Calculated properties

Crystal, Space group, Method, Result
Sc₂AlN₃, P3̄m1, PBE, lattice constant a 3.101 Å; lattice constant c 7.542 Å; density 4.202 g/cm³; mean distance to the nearest neighbour 2.171 Å; shortest distance between two atoms 2.119 Å
Mg2CdZnS4, Pm, PBEsol, lattice constant a 6.874 Å; lattice constant b 3.968 Å; lattice constant c 6.913 Å
ZrSnTe₄, P2/m, PBE+D3(BJ), lattice constant a 6.344 Å; lattice constant b 3.904 Å; lattice constant c 7.332 Å; density 6.587 g/cm³; mean distance to the nearest neighbour 2.898 Å; β of the conventional cell 90.77 °
TiNb₂TaSi₄, Pmm2, PBEsol, lattice constant a 3.351 Å; lattice constant b 7.791 Å; lattice constant c 4.688 Å